Computed values

BeZnCd4Se6 in Cm; PET-OMAD-S (machine-learned potential); E_f -0.61 eV atom⁻¹